DFT results

Compound	Space group	System	Functional	Remark	Result
TaFeBa₂O₆	P4/mmm	[100] axis strained uniaxially by -2.4%	PBE	not the ground state	mean density of states in a window of roughly ±0.2 eV centred on EF 0.230 states/eV per atom; spin polarisation in the vicinity of the Fermi level -56.19 %; max. atomic spin moment ms 3.468 μ_B; strain energy 6.494 meV/atom; axial stress under uniaxial loading (tensile positive) -6.224 GPa
NiWMo2	Cmm2	+1.6% uniaxial strain along [100], other dimensions held	PBE	-	mean density of states in a window of roughly ±0.2 eV centred on EF 0.800 states/eV per atom; average vF 4.514 10⁵ m/s; strain energy 4.277 meV/atom; axial stress under uniaxial loading (tensile positive) 5.575 GPa
FeB-type TiSi	-	+2.4% (001) biaxial strain	PBEsol	doubtful	mean density of states in a window of roughly ±0.2 eV centred on EF 0.302 states/eV per atom
NbWS2Se2	P-6m2	-	PBE+D3(BJ)	-	mean density of states in a window of roughly ±0.2 eV centred on EF 0.491 states/eV per atom
fluorite-type TiH₂	-	-	WC	-	mean density of states in a window of roughly ±0.2 eV centred on EF 0.582 states/eV per atom; average vF 1.906 10⁵ m/s
SnInLa₄Si₄	P4/m	at the lattice parameters of La₄InSnGe₄	AM05	-	mean density of states in a window of roughly ±0.2 eV centred on EF 0.422 states/eV per atom
monoclinic BiBaO₃	C2/m	-	PBEsol	-	mean density of states in a window of roughly ±0.2 eV centred on EF 0.035 states/eV per atom
GaAu	Pnma	-	LDA	-	mean density of states in a window of roughly ±0.2 eV centred on EF 0.239 states/eV per atom